First-principles data

According to optB86b-vdW, a bilayer of WSSe (S-W-Se from the bottom) on MoSe2 midway between AbA BcB and AbA CaC stacking (sites lettered from the bottom, anions in capitals, strained to a common lattice) (remark: not checked against measurements; sensitive to the choice of valence shells) has a total energy minus that of the AbA BcB stacking sequence of 19.01 meV per unit cell and an interlayer gap Δz between the interfacial atomic planes of 3.219 angstrom.
According to r2SCAN+rVV10, a bilayer of WSSe (Se-W-S from the bottom) on WSSe (S-W-Se from the bottom) in AbA AbA stacking (sites lettered from the bottom, anions in capitals) (remark: not checked against measurements) has a total energy minus that of the AbA BcB stacking sequence of 62.36 meV per unit cell and an interlayer gap Δz between the interfacial atomic planes of 3.882 angstrom.
According to HSE06-D3(BJ) on r2SCAN+rVV10 geometries, a stack of two identically oriented 1H-MoS₂ monolayers with no lateral offset (at +2% biaxial strain, sites lettered from the bottom, anions in capitals) (remark: not checked against measurements; sensitive to the layer spacing, which this method didn't relax) has a total energy minus that of the AbA BcB stacking sequence of 121.03 meV per unit cell.
At the RPA@PBEsol on r2SCAN+rVV10 geometries level, a bilayer of WSSe (Se-W-S from the bottom) on MoSSe (S-Mo-Se from the bottom) midway between AbA BcB and AbA CaC stacking (sites lettered from the bottom, anions in capitals, strained to a common lattice) (remark: not checked against measurements; sensitive to the layer spacing, which this method didn't relax) shows a total energy minus that of the AbA BcB stacking sequence of 12.90 meV per unit cell.
At the rev-vdW-DF2 level, a stack of two identically oriented 1H-MoSe₂ monolayers with no lateral offset (at +2% biaxial strain, sites lettered from the bottom, anions in capitals) (remark: not checked against measurements; sensitive to the choice of valence shells) shows a total energy minus that of the AbA BcB stacking sequence of 83.32 meV per unit cell and an interlayer gap Δz between the interfacial atomic planes of 3.778 angstrom.
At the LDA level, a two-layer vdW heterostructure stacked AbA CaC with MoSe₂ beneath H-WSTe (Te-W-S from the bottom) (sites lettered from the bottom, anions in capitals, strained to a common lattice) (remark: not checked against measurements) shows a total energy minus that of the AbA BcB stacking sequence of -12.55 meV per unit cell, an interlayer gap Δz between the interfacial atomic planes of 3.217 angstrom, a potential step (top vacuum minus bottom vacuum) of -1135.8 mV, a rigid-layer shear (C) mode frequency of 19.3 cm⁻¹ and an out-of-plane rigid-layer mode frequency of 27.7 cm⁻¹.
At the HSE06-D3(BJ) on r2SCAN+rVV10 geometries level, a stack of two identically oriented WS₂ monolayers with an interlayer registry halfway between AbA BcB and AbA CaC (sites lettered from the bottom, anions in capitals) (remark: not checked against measurements; sensitive to the layer spacing, which this method didn't relax) shows a total energy minus that of the AbA BcB stacking sequence of 25.41 meV per unit cell.
At the RPA@PBEsol on r2SCAN+rVV10 geometries level, a bilayer of WSSe (S-W-Se from the bottom) on WSe2 midway between AbA BcB and AbA CaC stacking (sites lettered from the bottom, anions in capitals, strained to a common lattice) (remark: not checked against measurements; sensitive to the layer spacing, which this method didn't relax) shows a total energy minus that of the AbA BcB stacking sequence of 18.91 meV per unit cell.
At the r2SCAN+rVV10 level, a parallel bilayer of H-MoTe2 with its upper layer shifted 5/12 of the cell's long diagonal from AbA AbA stacking (at +1% biaxial strain, sites lettered from the bottom, anions in capitals, AbA BcB is at 1/3) (remark: not checked against measurements) shows a total energy minus that of the AbA BcB stacking sequence of 11.13 meV per unit cell, an interlayer gap Δz between the interfacial atomic planes of 3.625 angstrom and a potential step (top vacuum minus bottom vacuum) of -36.1 mV.
At the HSE06-D3(BJ) on r2SCAN+rVV10 geometries level, a bilayer of MoSSe (S-Mo-Se from the bottom) midway between AbA BcB and AbA CaC stacking (sites lettered from the bottom, anions in capitals) (remark: not checked against measurements; sensitive to the layer spacing, which this method didn't relax) shows a total energy minus that of the AbA BcB stacking sequence of 32.60 meV per unit cell.
At the LDA level, monolayer MoSe₂ on monolayer WSe₂ at 0° twist with AbA CaC stacking (sites lettered from the bottom, anions in capitals, strained to a common lattice) (remark: not checked against measurements) shows a total energy minus that of the AbA BcB stacking sequence of 1.74 meV per unit cell, an interlayer gap Δz between the interfacial atomic planes of 3.063 angstrom, a potential step (top vacuum minus bottom vacuum) of 22.8 mV, a rigid-layer shear (C) mode frequency of 18.0 cm⁻¹ and an out-of-plane rigid-layer mode frequency of 27.9 cm⁻¹.
According to r2SCAN+rVV10, a parallel bilayer of H-WTe2 on H-MoTe2 with its upper layer shifted 1/6 of the cell's long diagonal from AbA AbA stacking (sites lettered from the bottom, anions in capitals, strained to a common lattice, AbA BcB is at 1/3) (remark: not checked against measurements) has a total energy minus that of the AbA BcB stacking sequence of 51.27 meV per unit cell, an interlayer gap Δz between the interfacial atomic planes of 3.986 angstrom and a potential step (top vacuum minus bottom vacuum) of 16.3 mV.
At the HSE06-D3(BJ) on r2SCAN+rVV10 geometries level, a bilayer of H-MoSTe (S-Mo-Te from the bottom) on MoSe2 midway between AbA BcB and AbA CaC stacking (sites lettered from the bottom, anions in capitals, strained to a common lattice) (remark: not checked against measurements; sensitive to the layer spacing, which this method didn't relax) shows a total energy minus that of the AbA BcB stacking sequence of 35.91 meV per unit cell.